- Ga2GeO5 (Pnnm), carbon replacing gallium (C_Ga) (5-fold site), 1/8 substitution: HSE06 (remark: doubtful: it includes the strain energy of another functional's geometry) ΔE_sub 6.3 eV
- Al4CO4 (Cmc21), As substituting for C, 1 in 6: LDA (remark: doubtful: it includes the strain energy of another functional's geometry) ΔE_sub 2.9 eV